According to r²SCAN+U, Mg2VO3 (space group P-3m1) (remark: without LO-TO splitting) has a maximum zone-center phonon frequency (no LO-TO splitting) of 651 1/cm.

At the HSE06 hybrid DFT level, Mn2SiS4 olivine shows a theoretical band gap of 2.5 eV.

At the r2SCAN meta-GGA level, KAg2SbS4 (space group I222) (no spin) shows a theoretical direct gap E_g^dir of 1.07 eV.

According to Boltzmann equation in r²SCAN, Mg2ZnTe2S (space group Cmc21) has a relative coherence contribution to the lattice thermal conductivity at 300 K (BTE, r2SCAN) of 1.23 %, a κ_ph anisotropy (most conductive over least conductive direction) at T = 300 K in r2SCAN of 1.13, a κ_lat along the lowest-conductivity axis (T = 300 K, r²SCAN) of 6.38 W m⁻¹ K⁻¹, a mean relative phonon linewidth at 300 K (r2SCAN) of 1.3 % and a κ_l,avg (300 K, phonon BTE, r2SCAN) of 6.88 W m⁻¹ K⁻¹.

At the r2SCAN meta-GGA level, GdPt2Ga2 (space group P4/nmm) shows a net spin moment of 0.0 Bohr magnetons per atom.

At the r2SCAN meta-GGA level, Na3VO4 (space group I-42m) shows a mass per unit volume of 2.61 g/cm3, a decomposition energy (negative if stable) of 22 meV/atom and an atomization energy per atom of 4.73 eV per atom. In the lab, Na3VO4 (cubic) shows a density of 2.722 g/cm³.

According to r2SCAN meta-GGA, Y3Se2S2 (space group C2/m) has a line resistivity at 8 nm linewidth and 300 K (square cross-section, r2SCAN with any spin-orbit coupling correction) of 47.4 μΩ-cm, a r2SCAN Drude scattering time τ of electrons at 300 K, including any SOC correction of 13.2 fs, a phonon contribution to the resistivity at 77 K from Ziman's formula with the r2SCAN functional and any spin-orbit coupling (SOC) correction of 5.83 μΩ-cm, an unscreened free-carrier plasma energy (r2SCAN meta-GGA, any SOC correction included) of 3.11 eV, a r2SCAN phonon-limited temperature coefficient of resistivity α at 300 K with any correction for spin-orbit coupling of 0.366 % per K and an electrical resistivity anisotropy ratio (max/min) of 2.06.

At the PBEsol, with the gap widened to HSE06's level, RhSbSe (space group P2_13) shows an electronic part of the relative permittivity after widening the bandgap to that of HSE06 of 19.5 and a static permittivity ε_s (HSE06-corrected band gap) of 26.2.

According to vdW-DF3-opt2, Zn2BaO3 (space group Cmc2_1) has an average volume per atom of 15 Å³/atom.

At the r2SCAN meta-GGA level, ZnGeAsP (space group Cc) shows an ε_elec from r2SCAN of 11.84.

According to the Boltzmann equation for a metal (on r²SCAN's electron-phonon coupling, with PBEsol's spin-orbit correction), TaHfN (space group P4/nmm) has a conduction-electron mean free path at 300 K calculated with r2SCAN plus any correction for spin-orbit interaction of 5.1 nm, a phonon contribution to the electrical resistivity at 300 K at the r2SCAN level, with any spin-orbit coupling (SOC) correction included of 29.37 μΩ-cm, a line resistivity at 8 nm linewidth and 300 K (square cross-section, r2SCAN with any spin-orbit coupling correction) of 44.1 μΩ-cm, a r2SCAN Drude scattering time τ of electrons at 300 K, including any SOC correction of 7.2 fs, a resistivity anisotropy ρ_max/ρ_min (r2SCAN, with any spin-orbit correction) of 1.27 and a phonon-limited resistivity at 300 K along the most conductive direction (r2SCAN, with any spin-orbit correction) of 27.28 μΩ-cm.

At the HSE06 hybrid DFT level, Sr3Ge6O9N4 (space group P3) shows a theoretical direct gap E_g^dir of 4.80 eV and a theoretical E_g (with SOC) of 4.59 eV.

According to r2SCAN meta-GGA, Au4CaGe2 (space group Cmmm) has a spin polarization P of the electric current (P < 0 for minority spin) of 0.00 %, a minimum plasma frequency over all directions of 5.58 eV, a largest principal value of the plasma frequency tensor of 6.36 eV, a resistivity × mean free path (ρλ) of 12.5 10⁻¹⁶ Ω m², a ρ × λ (best axis) of 11.8 10⁻¹⁶ Ω m² and a ρ_0λ along the worst transport axis of 14.1 10⁻¹⁶ Ω m².

At the Boltzmann equation in the hybrid HSE06 level, LaRhO3 (space group Pnma) (temperature: 300) shows an average κ_L at 300 K (HSE06, BTE) of 6.26 W m⁻¹ K⁻¹, a min. principal κ_L (300 K, BTE, HSE06) of 5.80 W m⁻¹ K⁻¹, a ratio of maximum to minimum directional lattice thermal conductivity at 300 K from the Boltzmann transport equation with HSE06 of 1.17, a mean relative phonon linewidth at 300 K (BTE, HSE06) of 2.19 % and a wave-like tunneling fraction of κ_L at 300 K from the Boltzmann transport equation with HSE06 of 6.25 %. Experimentally, it has a thermal conductivity of 1.5 W/(m K) (GdFeO3 type, polycrystal, 300 K).

At the r²SCAN+rVV10 level, a (001)-oriented PbAg2F8 surface (space group C2/m) shows an ionization potential of 7.7 eV.

According to r2SCAN meta-GGA, Ni5Ca (space group P6/mmm) has a formation energy of -0.1 eV per atom.